Calculated properties

According to HSE06, Zn interstitial near the interface of noncrystalline SiO$_2$ on noncrystalline InGaZnO$_4$ (model 2) (within amorphous SiO$_2$, 0.7 Å off interface 1, attached to 4 O in charge state q = +2, to 4 O in charge state q = 0) (remark: one site in one model; a metastable level; includes a wider rearrangement of the stack; this method missed its lab check) has an ε(+1/0) − E$_{VBM}$, a-InGaZnO$_4$ of 2.00 eV, a conduction band minimum of amorphous InGaZnO$_4$ minus the (+1/0) charge transition level of 0.62 eV, an ε(+1/0) − E$_{VBM}$, a-SiO$_2$ of 3.43 eV and a conduction band minimum of amorphous SiO$_2$ minus the (+1/0) charge transition level of 4.04 eV.